Simulation summary

NaSn<sub>2</sub> (space group No. 69); DFT (PBE); calculated band gap 0.0 eV
Al<sub>5</sub>InAs<sub>3</sub>P<sub>3</sub> (space group No. 1); MACE-MPA-0+D3(BJ) (machine-learned potential); bulk modulus 91 GPa
NaAgClBr (space group No. 160), (11-20)-oriented surface, 8.1 Å slab; HSE06@PBE; electron affinity 2.9 eV
Ba<sub>6</sub>SiGeO<sub>10</sub> (space group No. 121); DFT (PBE); formation energy -2.7 eV/atom
HfWN2 (space group P-6); DFT-LDA (remark: doubtful: it includes the strain energy of another functional's geometry); formation energy -1.5 eV/atom
Ca<sub>3</sub>AsCl<sub>3</sub> (space group No. 221), neutral Cl vacancy, 28-atom cell, μ<sub>i</sub> = μ<sub>i</sub>(pure element); DFT-LDA (remark: doubtful: the run may have ended in a false, metastable or unconverged electronic or spin state); formation energy 5.1 eV
C15 CaPd<sub>2</sub>, neutral Ca vacancy, palladium-rich, 24 atoms/cell; SevenNet-l3i5 (machine-learned potential); formation energy 0.1 eV
InBAs<sub>2</sub> (space group No. 156), (11-20)-oriented surface, 3.8 Å slab; DFT (PBEsol); calculated band gap 0.9 eV
Si<sub>4</sub>GeC<sub>3</sub> (space group No. 215), As substituting for Ge, 1/4 substitution; DFT (PBE); density of states within about 0.4 eV of the Fermi level 0.051 states/eV per atom
BaPbSn<sub>2</sub>O<sub>6</sub> (space group No. 225); DFT (PBEsol); mean electron effective mass 0.20 m_e
Au<sub>3</sub>In, (100)-cut slab, roughly 7 angstroms thick; DFT (PBEsol); density of states within about 0.2 eV of the Fermi level 0.433 states/eV per atom
HgZn3S4 (space group P-4m2), Sb substituting for Hg, under +1.2% of biaxial strain in the (001) plane (on the ordered crystal's own axes), 1 in 4; DFT-LDA (remark: doubtful: the moment doesn't fit the electron count, so bands are partly filled on this k-mesh); calculated widest gap near the Fermi level 1.005 eV; calculated gap between filled and empty levels 0.000 eV
NaBi (space group No. 123), (110)-oriented surface, 7.2 Å slab; DFT (PBEsol) (remark: doubtful); density of states within about 0.2 eV of the Fermi level 0.803 states/eV per atom
MnFe<sub>2</sub>Co<sub>2</sub> (space group No. 12), (001)-oriented surface, 8.9 Å slab; MEAM (force field); surface energy 2.2 J/m2
SnGeSiN<sub>4</sub> (space group No. 6), Bi substituting for Ge (site 2 of 2), 1/4 substitution; DFT (PBEsol) (remark: doubtful); net spin moment of the cell 0.166 μB; largest spin moment on one atom 0.034 μB
ordered PtGe<sub>0.5</sub>Si<sub>0.5</sub> (space group No. 6); DFT (PBEsol); density of states within about 0.4 eV of the Fermi level 0.258 states/eV per atom
ordered WS<sub>1.5</sub>Se<sub>0.5</sub> (space group No. 26), two-dimensional structure, 1-layer slab; rev-vdW-DF2 (remark: doubtful: it includes the strain energy of another functional's geometry); formation energy -0.8 eV/atom
CoFe (space group P2/c), (001) surface, 3.4 Å film; MEAM (force field) (remark: doubtful); surface energy 2.3 J/m2
Cs<sub>6</sub>O<sub>2</sub>ICl (space group No. 187), (11-20)-oriented surface, 16.2 Å slab; rev-vdW-DF2 (remark: doubtful: it includes the strain energy of another functional's geometry); surface energy 0.1 J/m2
Al<sub>2</sub>GaPAs<sub>2</sub> (space group No. 44), (100)-oriented surface, 5.9 Å slab; DFT (PBEsol); surface energy 0.9 J/m2
Hf4Zr3IrSi8 (space group Pm); r2SCAN meta-GGA; density 8.704 g/cm³; mean distance to the nearest neighbour 2.560 Å; lattice constant a 6.781 Å; lattice constant b 3.810 Å; lattice constant c 10.37 Å; β of the conventional cell 90.81 °
fluorite CdF<sub>2</sub>, (110)-oriented surface, 7.7 Å slab; DFT (PBE); ionization energy 7.5 eV; vs measured: CdF2 (Fm-3m): ionisation energy = 11.7 eV (photoemission threshold, Ar-sputtered and annealed surface, UPS)
ordered Sn<sub>0.5</sub>Ge<sub>0.5</sub>O<sub>2</sub> (space group No. 65), (010)-oriented surface, 13.1 Å slab; r2SCAN meta-GGA; electron affinity 6.3 eV
CaAl2C2 (space group P2/m), (110) surface, 5.0 Å film; DFT (PBE); electron affinity 3.2 eV
SnGe<sub>2</sub>O<sub>6</sub> (space group No. 5); MACE-MPA-0 (machine-learned potential); bulk modulus 26 GPa
TaWS<sub>4</sub> (space group No. 51); PBE+D3(BJ); density of states within about 0.4 eV of the Fermi level 0.405 states/eV per atom; shear modulus (Hill average) 38.88 GPa; Young's modulus (Hill average) 96.11 GPa; Poisson's ratio (Hill average) 0.236
CaMgSi<sub>2</sub>O<sub>6</sub> (space group No. 148); MACE-MPA-0 (machine-learned potential); shear modulus (Hill average) 73.43 GPa; Young's modulus (Hill average) 184.4 GPa; elastic constant C11 334.1 GPa; elastic constant C12 93.39 GPa; elastic constant C13 25.18 GPa; elastic constant C33 220.2 GPa; vs measured: CaMgSi2O6 (diopside, C2/c): shear modulus = 64.9 GPa (single crystal, 298 K, isotropic average), Young's modulus = 160.3 GPa
NiFe (space group R-3m), (10-10) surface, 5.0 Å film; DFT-LDA (remark: doubtful: it includes the strain energy of another functional's geometry); surface energy 3.2 J/m2
Si<sub>8</sub>C<sub>7</sub>Ge (space group No. 6); PW91; density of states within about 0.4 eV of the Fermi level 0.076 states/eV per atom
ScBS3 (space group R-3c); DFT (PBE); mean electron effective mass 0.90 m_e
Ba<sub>2</sub>S<sub>3</sub> (space group No. 109); SevenNet-l3i5 (machine-learned potential); formation energy -1.6 eV/atom
AlPS<sub>4</sub> (space group No. 82), Ge substituting for P, 20% Ge doping; PBEsol+D3(BJ) (remark: doubtful: the moment doesn't fit the electron count, so bands are partly filled on this k-mesh); calculated widest gap near the Fermi level 2.295 eV; calculated gap between filled and empty levels 0.000 eV